Calculations on CoNi₄Si₁₀ (I4/mmm, No. 139) (biaxially strained by +1% in the (001) plane, cell otherwise fixed) with MACE-MPA-0 (machine-learned potential) yield an energy relative to the unstrained structure of 2.979 meV atom⁻¹ and an average in-plane stress (tensile positive) of 3.456 GPa. Calculations on MnCoNi2 (Pmmm) (+1.5% uniaxial strain along [010]) with BLYP yield a magnetic moment of 1.5 μB per atom. With GFN1-xTB (tight binding), we obtain for GeSi9 (R3m) (+3% biaxial strain in the (0001) plane) a hole eff. mass (directional harmonic avg.) of 0.323 mₑ, an energy relative to the unstrained structure of 20.30 meV atom⁻¹ and an average in-plane stress (tensile positive) of 4.540 GPa. Calculations on TaW₂Mo₂ (Fmm2, No. 42) (applied [001]–[100] shear of +1.5%) with DFT (PBE) yield a mean nearest-neighbour distance of 2.725 Å, a shortest W–X distance (X in the first shell) of 2.723 Å and a first-shell W bond distance (max.) of 3.248 Å. Calculations on MnFeTe₂ (P3̄m1, No. 164) with DFT-LDA (remark: doubtful) yield a DOS within ~0.2 eV of E_F of 0.633 states/eV per atom and a spin polarization near E_F of 3.00 %. Calculations on Mn₃IrN (Pm3̄m, No. 221) (biaxial ε_∥ = +1%, (001) plane) with DFT (PBEsol) (remark: doubtful) yield a calculated density of 11.87 g/cm³, a mean nearest-neighbour distance of 2.014 Å, a shortest Mn–X distance (X in the first shell) of 1.846 Å, a first-shell Mn bond distance (max.) of 1.875 Å and an out-of-plane strain normal to (001) of -0.574 %. In experiments on GaAs (zincblende, F-43m), the band gap is 1.43 eV. With GW (G0W0 from PBE), we obtain for 2H-GaAs a calculated minimum direct band gap of 0.904 eV. Calculations on ordered In₂S₁.₅Se₁.₅ (P2/m, No. 10) (biaxial ε_∥ = +1.5%, (001) plane) with r2SCAN+D3(BJ) yield an atomic volume of 25 Å³ per atom.